Simulation summary

zinc-blende aluminum phosphide (space group F-43m), neutral vacant Al site (Va_Al), simulation box of 54 atoms | GGA-PBEsol (remark: doubtful: the moment doesn't fit the electron count, so bands are partly filled on this k-mesh) | net spin moment of the cell 1.25 μB | largest spin moment on one atom 0.096 μB
ordered HgS0.5Te0.5 (space group P63mc), neutral vacant Hg site (Va_Hg) (next to 1 S and 3 Te), 32-atom cell, chemical potentials of the pure elements | DFT-LDA (remark: doubtful: it includes the strain energy of another functional's geometry) | formation energy 1.52 eV
C14 Laves phase ZrRu2(10-10) surface, film 4.4 angstroms in thickness | GGA-PBEsol | density of states within about 0.2 eV of the Fermi level 1.440 states/eV per atom
ordered W0.125Mo0.875N (space group Pmm2) | MACE-MPA-0 (machine-learned potential) | formation energy -0.38 eV per atom
indium antimonide-I(110) surface, film 6.9 angstroms in thickness | GGA-PBE (remark: doubtful: it includes the strain energy of another functional's geometry) | surface energy 0.36 J/m²
ordered In0.2Ga0.4Al0.4As(11-20) surface (space group R3m), film 8.1 angstroms in thickness | DFT-LDA | electron affinity 4.33 eV
In4Ga2P3Sb3 (space group P3m1), substitutional Ti impurity at the Ga site (Ti_Ga) (next to 4 P), x_Ti = 25% | GGA-PBE | net spin moment of the cell 1.008 μB | largest spin moment on one atom 0.658 μB
TaWS2Se2 (space group P-6m2), Bi substituting for Se, 1 in 8 | r2SCAN+D3(BJ) (remark: doubtful: the cells may differ in a second way, such as a distortion that only some of them made, so their differences needn't come from the stated change) | density of states within about 0.4 eV of the Fermi level 0.431 states/eV per atom
3R-CuRhO2 | GGA-PBEsol | calculated smallest direct gap 1.000 eV
alpha-LiH2N (space group I-4), neutral Li vacancy (4-fold site), 32-atom cell | HSE | calculated widest gap near the Fermi level 3.962 eV | calculated gap between filled and empty levels 0.000 eV | net spin moment of the cell 1 μB | largest spin moment on one atom 0.176 μB
Ti2NiSn (space group Ama2), (100) surface, 9.1 Å film | r²SCAN | surface energy 1.29 J/m²
lonsdaleite (C) (space group P63/mmc), N substituting for C, 1 in 48 | GGA-PBEsol | lattice constant a 2.496 Å | lattice constant c 4.157 Å | mean distance from the doped site to its 4 nearest neighbours 1.560 Å | change in volume per atom -0.296 %
YSi2NbO8 (space group I-4), substitutional F impurity at the O site (F_O) (site 1 of 2), sublattice concentration 1/16 | GGA-PBEsol | lattice constant a 4.800 Å | lattice constant c 10.57 Å | mean distance from the doped site to its nearest neighbour 1.962 Å | change in volume per atom 2.486 %
WC-type molybdenum phosphide(11-20) surface, film 9.6 angstroms in thickness | r²SCAN | work function 4.59 eV
NbMo2(10-10) surface (space group P-3m1), film 13.1 angstroms in thickness | GGA-PBE (remark: doubtful: it includes the strain energy of another functional's geometry) | surface energy 2.52 J/m²
ordered Hf0.2Ti0.8N (space group C2/m), substitutional P impurity at the N site (P_N) (next to 2 Hf and 4 Ti), sublattice concentration 1/15 | r²SCAN (remark: doubtful: it includes the strain energy of another functional's geometry) | substitution energy 4.05 eV